Simulation summary

amorphous SiBCN containing 8 atomic percent hydrogen (modeled as Si28B24N54C8H10), reaction B-N + CH3OH → B-OCH3 + H-N of one molecule with one B-N bond, at one 1.45 Å bond picked for a low transition state, with the attacked B bonded to 3 N, and the leaving N to 1 H and 2 B at angles of 104° and 118° to the bond, with the molecule beside it, before it reacts by r²SCAN+rVV10 (remark: the glass is a bond-switching model) → r(B_attacked–N_leaving) 1.49 Å, internuclear distance r between the attacked boron and the oxygen of the attacking molecule 1.69 Å, separation of the migrating hydrogen from the molecule-derived oxygen 1.03 Å, separation between the departing nitrogen and the hydrogen being transferred 2.17 Å
polar o-Hf0.5Zr0.5O2 with 6.25% of the cations replaced by Ca and 3.12% of the O sites left vacant as compensation, uniform cation-plane-crossing switching path through Pbcm (oxygen crosses), (001) film, ε_biax = 0%, one quasirandom Hf15Zr15Ca2O62 cell by DFT-r2SCAN (remark: the same calculation in r2SCAN+rVV10 missed its lab check; real films switch at far lower fields) → forward-switching intrinsic E_c, from the steepest gradient of the energy–polarization path 18.7 MV/cm, intrinsic coercive field from max. dE/dP along the path, backward switching 18.8 MV/cm
a-InGaZnO (In:Ga:Zn = 5:1:6), O atom (neighbours Ga at 1.90 Å (which has 4 O), Zn at 2.01 Å (4 O), In at 2.08 Å (5 O), Zn at 2.18 Å (5 O)), defect-free, melt-quenched sample 5, broadened by 1 eV, energy scale aligned to the experimental peak of ZnO by r²SCAN with a full core hole (remark: not checked against measurements; a learned potential made the glass) → peak absorption cross section at the oxygen K edge (1st peak out of 2) 1.16 Mb, O K-edge XANES peak height (absolute cross section, 2nd of 2 peaks) 0.61 Mb
the reaction 2 Co(acac)2(g) + 7 SiCl4(g) → Co2Si(s) + 6 SiCl2(g) + 6 C2H2(g) + 8 CO(g) + 16 HCl(g), acac: acetylacetonate by ωB97M(2) with measured sublimation enthalpies and rev-vdW-DF2's formation energy of the solid (remark: the same calculation in ωB97M-V missed its lab check) → ΔH_298K for the reaction 41.73 eV
free-standing (-111) slab of monoclinic (P21/c) ZrO2 with 6 cation layers, clean surfaces, 1 substitutional Sn for Zr in a 44 Å² lateral cell, dopants in the outermost cation layer by r²SCAN+rVV10 (remark: not checked against measurements) → solution energy (taking up rutile SnO2 and giving off monoclinic ZrO2) 0.226 eV per Sn, change in the vacuum level difference across the slab relative to the undoped slab (surface closer to the dopants minus surface farther away) 0.06 eV
bixbyite In2O3, substitutional nitrogen on the oxygen site (N(O)), total magnetic moment 1 μB for q = +2 and 0 μB for q = +1 by HISS (remark: one charge is never the lowest (negative U); such values missed their lab check) → vertical excitation energy from the defect level to the CBM, initial charge state +1 2.82 eV
reaction ScCp3* → ScCp2* + (Cp)* on Al/Sc-terminated Al3Sc(111) precovered with 3.4 C2H5 per nm², lateral cell area: 2.03 nm² by rev-vdW-DF2 (remark: this method missed its lab check on clean surfaces' barriers; the layer rearranges into a higher form than its reference, and a lower one may exist; any barrier to entering the layer is left out; only an estimate, as no saddle converged) → apparent activation barrier, referenced to the gas-phase reactant -0.87 eV
Sb_Ge-doped rutile-type GeO2 (P42/mnm) at 2.08% Ge-site occupancy (7.5×10^20 cm^-3), periodically doped with neutral impurities, r2SCAN cell parameters from before doping, excluding SOC by LAK on r²SCAN geometries (remark: not checked against measurements) → penetration of the Fermi level into the rigid conduction band of the undoped host filled with as many electrons 0.874 eV, density of states at the Fermi energy for a rigid-band model of the pristine host with equal electron density 1.6e+21 per eV per cm³
rhombohedral LaAlO3, substitutional erbium on the aluminum site (Er(Al)) by DFT-r2SCAN → QTAIM charge of the Er atom with the defect in the 0 charge state 2.07 e
bare (-111) surface of monoclinic HfO2, S atom (in F3S; bonded to 3 F, and to O of the surface) of reacted SF4 (split into F3S (on Hf and O) and F (on Hf)), θ = 0.76 nm⁻² by r²SCAN ΔSCF on r²SCAN+rVV10 geometries (remark: its lab check passed, but had no case like this; other products may be lower; less sure, as electrons probably drifted into a level that the hole pulls down) → E_B(S 2p3/2) (adsorbate-free surface E_vac = 0, calibrated to one experimental line) 174.60 eV
tetragonal W2N of β-Mo2N type, bare (001) surface, ordered monolayer of the phosphonic acid C8H19O3P (R-PO(OH)2 → RPO3H* + ½ H2, R = octyl), 2-molecule cell, 3.64 molecules/nm² by optB88-vdW on rev-vdW-DF2 geometries (remark: not checked against measurements; noisy by about 0.05 eV) → bare-substrate work function 4.24 eV
baddeleyite (ZrO2), substitutional gold on the zirconium site (Au(Zr)), charge 0, spin 1/2, about C1 symmetry, nucleus: Zr with 7 O at 2.06 to 2.25 Å, 4.77 Å from the atom with the most spin by PBEsol on HSE06 geometries (remark: this charge is never the stable one; the isotropic part lacks core polarization) → ⁹¹Zr anisotropic hyperfine coupling constant b (A∥ = a + 2b) -0.70 MHz
chd adsorbed on Rh(111) precovered with 1.3 hfac per nm², 1.57 nm² cell, chd: 1,3-cyclohexadiene, hfac: hexafluoroacetylacetonate by rev-vdW-DF2 → net Bader charge of the adsorbate 0.04 e, Δφ on adsorption -0.54 eV, wavenumber of the stiffest harmonic adsorbate mode 3030 cm-1
post-reaction complex for the gas-phase silyl transfer InF3 + Si2Cl6 → In(SiCl3)F2 + SiCl3F, multiplicity: singlet by ωB97X-D3(BJ) → Si–F distance (bond formed in the reaction) 1.62 Å, Mayer bond order of the new Si–F bond made by the reaction 1.00
CH3CH2O adsorbed on Mo(110) precovered with 1.7 PhEt per nm², 1.75 nm² cell, PhEt: ethylbenzene by rev-vdW-DF2 (remark: this method missed its lab check on clean surfaces; the search may have missed a lower arrangement of the layer; the clean surface's cell may differ in width) → ΔE_ads relative to the clean surface (positive = weaker adsorption) 0.19 eV
the reaction AlCl3* → AlCl2* + Cl* on Al-terminated D023-ZrAl3(110) by harmonic transition-state theory on r²SCAN+rVV10//rev-vdW-DF2 (remark: the same calculation in rev-vdW-DF2 missed its lab check on barriers) → log10 k_f(200 °C) in s⁻¹ 10.8, log10 k_f(300 °C) in s⁻¹ 11.2, log10 k_f(400 °C) in s⁻¹ 11.4, log10 of the reverse rate constant in s⁻¹ at 300 °C, per site at unit coverages 10.9, log10 γ at 300 °C, γ = reaction probability per gas-surface collision 0.0